DFT results

Q: What does B2GP-PLYP-D3(BJ)//ωB97X-D3(BJ) give for the gas-phase electron–CClBr2 collision process yielding the CBr2⁺ fragment ion, a neutral Cl atom and 2 free electrons (remark: not checked against measurements)?
A: The 0 K thermochemical limit for the reaction is 11.63 eV.

Task: estimate the rev-vdW-DF2 result for the reaction SiCl3I* → SiCl3* + I* on Si-terminated NiSi2(111) (remark: this method missed its lab check).
Answer: transition-state energy relative to the adsorbed reactant 0.42 eV and transition-state energy relative to the gas-phase reactant -0.07 eV

Q: What does r2SCAN+rVV10 give for perovskite SrTiO3 with 1 Mg for Ti and 2 La for Sr in 8 formula units (lowest arrangement found, stress-free, space group P1) (remark: not checked against measurements)?
A: The mean magnesium–ligand distance is 2.029 Å, the d_min of Mg bonds is 2.022 Å, the effective coordination number of Mg is 6, the greatest distance of any Mg atom from its ideal site is 0.03 Å and the greatest distance of any O atom from its ideal site is 0.34 Å.

Q: What does r²SCAN give for GaN (wurtzite), Zn content 12.5% and Ti content 12.5% of cation sites (zero external stress, single Ga36Zn6Ti6N48 SQS cell, lowest-lying free (unconstrained) switching path found, 48-f.u. cell) (remark: not checked against measurements)?
A: The switching barrier E_b is 92.1 meV per formula unit.

Q: What does GGA-PBEsol give for a single Ru adatom on the Au(100) surface (remark: the same calculation in r2SCAN+rVV10 missed its lab check on metal adatoms; the adatom is metastable, as it's lower once it enters or rearranges the surface)?
A: The adsorption energy relative to the free atom (negative = bound) is -4.602 eV.

Task: estimate the RPBE on r2SCAN+rVV10 geometries result for a shorted capacitor of polar (Pca21) HfO2 (001) between Ti(0001) electrodes (8 cation planes thick, hcp Ti strained to fit the film, abrupt single-domain model, polarization counted from cubic fluorite) (remark: the same calculation in r2SCAN+rVV10 missed its lab check; includes any change in the interface's bonding).
Answer: ferroelectric modulation of the electron barrier height (polarisation away from minus towards the electrode) 0.28 eV

Task: estimate the PBE0-D3(BJ)//ωB97X-D3(BJ) result for the gas-phase dissociative electron attachment e⁻ + ZrCpH2 → ZrH2⁻ + Cp (remark: not checked against measurements).
Answer: 0 K thermochemical limit for the reaction 3.98 eV

Task: estimate the PBE0-D3(BJ) result for gaseous Sr(thd)2 (thd: 2,2,6,6-tetramethyl-3,5-heptanedionato).
Answer: molecular dipole moment 0.01 D, E(HOMO) -6.31 eV, theoretical frontier orbital energy gap 5.24 eV, zero-point vibrational energy (ZPVE) 1477.6 kJ mol⁻¹, molar entropy under standard conditions of pressure, 298 K 845 J/(mol K) and harmonic IR peak position of the most intense band 1635 cm^-1

Task: estimate the RPBE on r2SCAN+rVV10 geometries result for single Rh atom on freestanding 1T-SnS2 monolayer with two S vacancies at nearest sites on opposite faces (remark: not checked against measurements).
Answer: through-plane migration barrier across the sheet from the landing site 1.93 eV

Task: estimate the HISS result for V_O in amorphous In-Zn-O (In:Zn = 1:1 at. ratio) (162-atom model no. 4) (remark: a learned potential made the glass; not checked against measurements; the highest saddle's energy is only estimated).
Answer: long-range E_m from the lowest-energy site in the +2 charge state 1.68 eV

Q: What does PBE0-D3(BJ) give for the gas-phase reaction WF6 + SiH4 → WHF5 + SiH3F?
A: The magnitude of the imaginary frequency at the transition state is 174 cm^-1, the Si···H separation in the TS structure for the bond undergoing scission is 1.682 Å, the W···F separation in the TS structure for the bond undergoing scission is 2.085 Å, the transition-state W-H bond length (bond being formed) is 1.825 Å and the transition-state F-Si bond length (bond being formed) is 1.866 Å.

Q: What does r2SCAN+rVV10 on rescaled rev-vdW-DF2 geometries give for the C54-TiSi2(111) slab with one W atom substituted at the Ti site 4.7 Å below its Si-terminated surface (unit cell with a < b < c) (remark: the same calculation in rev-vdW-DF2 missed its lab check on pure metals; the clean surface is partly reconstructed)?
A: The energy to replace one titanium atom with tungsten using the elemental solids as reservoirs is 0.82 eV.

Task: estimate the ωB97X-D3(BJ) result for gaseous PtH(SiH3)Cl2(CO) (remark: a species has a lower, rearranged form).
Answer: electric dipole moment 5.43 D

Task: estimate the r2SCAN+rVV10 result for the reaction BCl3(g) → BCl2* + Cl* (dissociative adsorption; BCl2 goes to the Ge atom and Cl to the Si atom) at the two atoms of one dimer (bare Si and bare Ge) on H-terminated Si(001)-(2×1) except at the reaction site (2.36 nm² simulation cell) (remark: not checked against measurements).
Answer: energy of adsorption before reaction, with negative values for bound states -0.38 eV and reaction energy ΔE, separated reactants → product -2.09 eV

Task: estimate the RPBE//r2SCAN+rVV10 result for the reaction 2 As (top layer) → As2(g) + a dimer vacancy (desorption of a group V dimer) at the two atoms of one dimer (bare As and bare As) on clean Ge(001)-(2×1) surface (2.56 nm² simulation cell) (remark: not checked against measurements; no saddle was found).
Answer: barrier height 3.31 eV

Q: What does r2SCAN with HSE06 band edges give for P on the O site (P_O) in baddeleyite (zirconia) (4e Wyckoff site with mixed coordination by zirconium (3) and oxygen (1), ⟨d⟩ = 2.21 Å over all neighbours) (remark: such peaks were too low in GaN; this method missed its lab check on levels)?
A: The photoluminescence peak energy for radiative recombination of a valence-band hole with the defect in charge state -1 is 2.26 eV.